optB88-vdW//rev-vdW-DF2 run on adsorbed CH₃CH₂I on Co(0001) (remark: the same calculation in rev-vdW-DF2 missed its lab check) finished: adsorption energy (negative if bound) = -1.07 eV, formation energy (against CH4(g), HI(g) and H2(g)) = 0.14 eV
r2SCAN + harmonic transition-state theory run on an O vacancy near the interface of amorphous Al2O3 on amorphous In3GaZn2O8, 2.6 Å into the amorphous In3GaZn2O8 from interface 1, total charge 0, reaction: the O vacancy + H2 → 2 H on its cations (remark: one path at one site in one model; only H's modes are counted, with one too many at the saddle; no tunnelling; not checked against measurements) finished: kinetic isotope effect on the reverse rate, hydrogen over deuterium (at 125 °C) = 1.4, kinetic isotope effect on the reverse rate, hydrogen over deuterium (at 400 °C) = 1.2
ωB97M-V//ωB97X-D3(BJ) run on Ir(PF₃)⁻ + H dissociation channel of electron attachment to an isolated IrH(PF₃) molecule (remark: not checked against measurements; a ground state's spin is unsure) finished: thermochemical threshold energy at 0 K = 1.71 eV
transition-state theory on r2SCAN+rVV10 run on clean (111) facet of Cu, MoCl5 adsorbed on a full inhibitor layer of butylphosphonic acid (bound by BuPO3H2 → PC4H10O3* + ½ H2; 5.4 per nm²), 1.48 nm² cell, gas at 10 Pa (remark: not checked against measurements; the adsorbed precursor is ionized, so this holds only at about one per cell; with estimated vibrations) finished: log10 of the equilibrium fractional coverage by the intact molecule, ignoring reactions (400 °C) = -6.1
harmonic transition-state theory on RPBE//rev-vdW-DF2 run on elementary step N(CH₃)₂* → CH₃NCH₂* + H* at the Al/Ni-terminated (110) surface of NiAl finished: log10 of the forward rate constant in s⁻¹ (200 °C) = 3.4, log10 of the forward rate constant in s⁻¹ (300 °C) = 5.0, log10 of the forward rate constant in s⁻¹ (400 °C) = 6.2, log10 of the backward rate constant in s⁻¹ (300 °C, per site at unit coverages) = 7.5
PBEsol ΔSCF on r2SCAN geometries run on rutile SnO₂, (v_{O}–Hᵢ) defect complex, charge +1, atom: O with 3 Sn at 2.05 to 2.10 Å, 2.6 Å from the defect (remark: such values missed their lab check; the H fills the vacancy) finished: core-level O 1s binding-energy shift (relative to the perfect crystal) = 0.53 eV
PBE0-D3(BJ)//ωB97X-D3(BJ) run on gaseous Ta(SH)2⁻, triplet, anion of: bis(sulfanyl)tantalum (remark: the singlet is spin-contaminated, so the true gap is probably about twice this; a ground state's spin is unsure) finished: electronic energy of the singlet relative to the triplet = 0.19 eV
binary-encounter-Bethe (BEB) theory on Hartree-Fock orbitals with an ωB97M-V threshold run on gaseous Cu(PMe3), name: (trimethylphosphine)copper (remark: not checked against measurements; Hartree-Fock's electronic state may differ from DFT's) finished: total electron-impact ionization cross section at 50 eV = 14.5 Å², total electron-impact ionization cross section at 70 eV = 15.2 Å², total electron-impact ionization cross section at 100 eV = 14.8 Å², total electron-impact ionization cross section at 200 eV = 12.1 Å², total electron-impact ionization cross section at 500 eV = 7.51 Å², total electron-impact ionization cross section at 1000 eV = 4.71 Å²